{"compound": "Mg2ZnIn", "space_group": "Cmmm", "method": "vdW-DF3-opt1", "atomic volume [Å³ per atom]": 20.0}
{"compound": "RbCO3", "space_group": "R-3c", "system": "-1.2% biaxial strain in the (11-20) plane", "method": "HSE06", "computed electronic band gap [eV]": 0.00}
{"compound": "ordered In0.75Al0.25As", "space_group": "P3m1", "system": "under biaxial strain of -0.75% in the (0001) plane", "method": "HSE06", "remark": "without LO-TO splitting", "ω_max(Γ) [1/cm]": 358}
{"compound": "Ta3Te2", "space_group": "I4/mmm", "method": "vdW-DF3-opt2", "density of states N(E) averaged over approximately EF ± 0.4 eV [states/eV per atom]": 0.545}
{"compound": "Ba2CuAgN", "space_group": "P4/mmm", "method": "r2SCAN", "remark": "doubtful: two programs disagree under PBEsol", "mean bond length between the Cu site and its 2 nearest neighbours [Å]": 1.865}
{"compound": "Ti2Ru3Al", "space_group": "P4/mmm", "system": "+3.6% biaxial strain in the (001) plane, other dimensions held", "method": "r2SCAN", "elastic strain energy [meV atom⁻¹]": 56.49, "average in-plane stress (tensile positive) [GPa]": 16.51}
{"compound": "ordered ZnS0.5Se0.5", "space_group": "I-42d", "system": "under biaxial strain of +0.5% in the (110) plane", "method": "DD-RSH-CAM", "computed minimum direct band gap [eV]": 3.304}
{"compound": "KTlTeSe4", "space_group": "Cm", "system": "(001) biaxial strain, ε∥ = +2.4%, ε⊥ = 0", "method": "PBEsol", "remark": "doubtful", "average electronic part of the relative permittivity": 13.48, "isotropically averaged refractive index n(λ → ∞)": 3.672}
{"compound": "LaHBrI", "space_group": "R3m", "method": "HSE06+D3", "lowest optical-branch frequency at the BZ center (negative for an imaginary mode) [1/cm]": 81.04}
{"compound": "Zr6Ti4CuAg", "space_group": "I4/mmm", "method": "HSE06", "atomic volume [Å³ per atom]": 19.9}
{"compound": "Pt2CuLi", "space_group": "Fm-3m", "method": "r2SCAN+D3(BJ)-ATM", "ΔHf [eV per atom]": -0.33}
{"compound": "Sc2ZrIn", "space_group": "P4/mmm", "method": "HSE06", "density of states N(E) averaged over approximately EF ± 0.2 eV [states/eV per atom]": 0.677, "Fermi-surface average of vF [10⁵ m/s]": 3.952}
{"compound": "WVC2", "space_group": "Amm2", "method": "PBEsol", "lowest optical-branch frequency at the BZ center (negative for an imaginary mode) [1/cm]": 166.0, "λep": 0.687, "electron mean free path at 300 K [nm]": 2.751}
{"compound": "Sn2GaSbS5", "space_group": "R3m", "method": "rVV10", "calculated density [g/cm3]": 4.420, "nearest-neighbor distance averaged over all atoms [Å]": 2.638, "cell parameter a [Å]": 3.874, "c-axis length [Å]": 51.09, "mean bond length between the Ga site and its 6 nearest neighbours [Å]": 2.618}
{"compound": "Cr3MnIn2", "space_group": "P4mm", "method": "MACE-MPA-0 (machine-learned potential)", "C44 [GPa]": 77.43, "Voigt-Reuss-Hill Poisson ratio ν_VRH": 0.221, "polycrystalline longitudinal elastic wave velocity vl [km/s]": 4.604, "aggregate shear-wave velocity VS [km/s]": 2.756, "Debye temperature from elastic wave velocities [K]": 363.9}
{"compound": "Ba3Sc4O9", "space_group": "R-3", "method": "r2SCAN", "lowest optical-branch frequency at the BZ center (negative for an imaginary mode) [1/cm]": 60.99, "average electronic part of the relative permittivity": 4.326, "isotropically averaged refractive index n(λ → ∞)": 2.080, "optical birefringence (extraordinary minus ordinary)": 0.054}
{"compound": "Ag4LiI5", "space_group": "R-3m", "method": "r2SCAN", "remark": "doubtful", "hole eff. mass (directional harmonic avg.) [m₀]": 0.821}
{"compound": "GaB2N2P", "space_group": "I-4m2", "system": "at 6 GPa", "method": "r2SCAN", "atomic volume [Å³ per atom]": 9.4}
{"compound": "PbRuF6", "space_group": "R-3", "system": "at the lattice parameters of PbMnF6", "method": "BEEF-vdW", "net magnetization [μB/atom]": 0.25}
{"compound": "Mn2AuGe", "space_group": "P4/mmm", "method": "AM05", "net magnetization [μB/atom]": 1.32}
{"compound": "ordered In0.25Ga0.5Al0.25As", "space_group": "Amm2", "method": "LDA", "remark": "doubtful: it includes the strain energy of another functional's geometry", "enthalpy of mixing ΔH_mix from the Amm2 end members In3AlAs4 and Ga3AlAs4 [meV atom⁻¹]": 13.15}
{"compound": "Na2RbPS4", "space_group": "I-42m", "method": "SG4", "Debye temperature from elastic wave velocities [K]": 228.6}
{"compound": "V3Nb3Ir2", "space_group": "R32", "method": "HSEsol+SOC", "computed electronic band gap [eV]": 0.00}
{"compound": "Sr3AsIBr2", "space_group": "P4/mmm", "method": "LAK", "me* [m₀]": 0.38}
{"compound": "RuPt7", "space_group": "Fm-3m", "method": "PBEsol", "atomic volume [Å³ per atom]": 14.8}
{"compound": "TaNbCu3Al3", "space_group": "P4mm", "system": "under biaxial strain of +3% in the (001) plane", "method": "r2SCAN+D3(BJ)-ATM", "atomic volume [Å³ per atom]": 14.8}
{"compound": "LaYO3", "space_group": "P-6m2", "method": "PBEsol", "computed electronic band gap [eV]": 1.74}
{"compound": "Mn3Co", "space_group": "Pmmm", "method": "MEAM (force field)", "remark": "without LO-TO splitting", "ω_max(Γ) [1/cm]": 230}
{"compound": "GdFe2Si2", "space_group": "I4/mmm", "method": "LDA (VWN)", "density of states N(E) averaged over approximately EF ± 0.2 eV [states/eV per atom]": 0.913, "spin polarization near the Fermi level [%]": -1.36, "largest local magnetic moment (spin contribution) [μ_B]": 6.940}
{"compound": "SrPd2Pt2Ag", "space_group": "Imm2", "method": "r2SCAN", "lowest optical-branch frequency at the BZ center (negative for an imaginary mode) [1/cm]": 55.36}
{"compound": "TiSnSe4", "space_group": "P2221", "method": "PET-MAD-S 1.6 (machine-learned potential)", "ΔHf [eV per atom]": -0.71}
{"compound": "NaLiS", "space_group": "F-43m", "method": "r2SCAN", "atomic volume [Å³ per atom]": 19.4}